According to RPBE//rev-vdW-DF2, the reaction cyclo[C(CH(CH3)2)CHCH2C(CH3)CHCH]* → cymene* + H* on Ru(0001) (cymene: p-cymene) has a transition-state energy relative to the adsorbed reactant of 0.47 eV.
At the r2SCAN+rVV10//rev-vdW-DF2 level, the reaction HCOOH* → HCO* + OH* on Mo(110) precovered with 5.3 Cl per nm² (1.12 nm² cell) (remark: the same calculation in rev-vdW-DF2 missed its lab check on clean surfaces' barriers; the layer rearranges into a higher form than its reference, and a lower one may exist) shows a transition-state energy relative to the adsorbed reactant of 0.31 eV, an activation barrier for the back reaction starting from separately adsorbed products of 1.92 eV and a ΔΔE_TS (covered − clean, each vs. gas phase) of 0.73 eV.